Computed values

At the r²SCAN+rVV10 level, ordered ZnS0.75Se0.25 (0 1 0) (No. 8) (7.8 Å film) (remark: doubtful: it includes the strain energy of another functional's geometry) shows a γ_surf of 0.61 J m-2.
At the GGA-PBE level, CsCl-type BeCo (1 1 0) (7.3 Å film) shows a γ_surf of 2.71 J m-2.
According to GGA-PBE, Cu3Sn (0001) (No. 194) (4.3 Å film) has a γ_surf of 0.88 J m-2.
According to DFT-LDA, hcp rhodium (0001) (4.3 Å film) has a γ_surf of 2.65 J m-2.
According to GGA-PBE, fluorite-type PtSn2 (1 1 1) (No. 225) (3.7 Å film) (remark: doubtful: it includes the strain energy of another functional's geometry) has a γ_surf of 0.55 J m-2.
According to GGA-PBEsol, NiAuSn2 (10-10) (No. 164) (10.8 Å film) (remark: doubtful: it includes the strain energy of another functional's geometry) has a γ_surf of 0.97 J m-2.
At the GGA-PBEsol level, the (100) surface of LuOs2Si2 (I4/mmm) (8.2 Å film) shows a γ_surf of 2.68 J m-2.
At the MACE-MPA-0 (machine-learned potential) level, orthorhombic zinc germanium nitride (1 0 0) (13.8 Å film) shows a γ_surf of 1.51 J m-2.